Calculated properties

[PBEsol] cubic ordered InP₀.₈₇₅As₀.₁₂₅ (No. 216): electron effective mass m* = 0.03 m0